Simulation summary

| Crystal | Functional | Sr-O distance (centre to ligand) [Å] | Intrinsic atomic orbital charge on the central Sr [e] | Bader charge on the central Sr [e] |
|---|---|---|---|---|
| gaseous Sr(OtBu)2 | PBE0-D3(BJ) | 2.152 | 1.92 | 1.65 |